Simulation summary

WCl$_4$ in C2/m, no. 12 by AM05 → spin moment of tungsten 0.00 Bohr magnetons
W18O49 in P2/m by rVV10 → spin moment of tungsten 0.00 Bohr magnetons
monoclinic WO$_2$ by BLYP → spin moment of tungsten 0.00 Bohr magnetons